Simulation summary

W2IrPt (Pmm2), 1 + 1 superlattice by RPA@r2SCAN => formation energy -0.29 eV per atom
Hf4GaSn (P4/mcc), 1 + 1 superlattice by LAK => density of states within about 0.4 eV of the Fermi level 0.656 states/eV per atom
Ni4Mn2NbTa (P4/nmm), 2:2 superlattice by PET-OMat-S (machine-learned potential) => shear modulus (Hill average) 75.70 GPa, Young's modulus (Hill average) 188.0 GPa, Poisson's ratio (Hill average) 0.242, longitudinal speed of sound in a polycrystal 4.694 km/s, transverse speed of sound in a polycrystal 2.739 km/s, elastic Debye temperature 387.4 K
Au2Cs2TeSe (Amm2), 1:1 superlattice by HSE06 => density 5.774 g/cm³, mean distance to the nearest neighbour 2.885 Å, lattice constant a 7.467 Å, lattice constant b 7.548 Å, lattice constant c 8.841 Å, mean distance from Te to its 2 nearest neighbours 2.589 Å
HgHf2N (P6_3/mmc) by HSE06 => theoretical band gap 0.00 eV
TiNbFe3Pt3 (Pmm2), 1 + 1 superlattice by MACE-MPA-0 (machine-learned potential) => elastic Debye temperature 371.4 K
niobium disulfide (R3m) by HSE06+D3(BJ) => density of states within about 0.4 eV of the Fermi level 0.458 states/eV per atom
SnInPt2Ba2Ge4 (P4mm), 1:1 superlattice by LDA => volume 22.3 Å³ per atom
CoMn3 (P-6m2) by PBEsol => density of states within about 0.4 eV of the Fermi level 1.336 states/eV per atom
Cu3SrSi (P4/nmm) by PBEsol => volume 17.1 Å³ per atom
Zn2SiGeP2Sb2 (P1), 2:2 superlattice by HSE06 => theoretical band gap 1.37 eV
Y2SrH8 (P4/mmm) by PBEsol => formation energy -0.42 eV per atom
neptunyl fluoride, two-dimensional structure by rev-vdW-DF2 (remark: doubtful) => work function 7.30 eV
Co8Fe2WNb (P-4m2), 1:1 superlattice by PET-OMat-S (machine-learned potential) => shear modulus (Hill average) 72.24 GPa, Young's modulus (Hill average) 189.9 GPa, Poisson's ratio (Hill average) 0.314, longitudinal speed of sound in a polycrystal 5.178 km/s, transverse speed of sound in a polycrystal 2.694 km/s, elastic Debye temperature 392.5 K
AlIrBe4 (F-43m) by PET-OMat-S (machine-learned potential) => Poisson's ratio (Hill average) 0.168, longitudinal speed of sound in a polycrystal 7.414 km/s, transverse speed of sound in a polycrystal 4.682 km/s, elastic Debye temperature 723.2 K
Ga2Co2Ir2FeHf (P-4m2) by optB86b-vdW => density of states within about 0.4 eV of the Fermi level 0.541 states/eV per atom, spin polarisation near the Fermi level -37.01 %, largest spin moment on one atom 2.644 μB